Compound	Space group	Theory	Formation energy [eV/atom]
InB4Sb5	Imm2	r2SCAN meta-GGA	0.4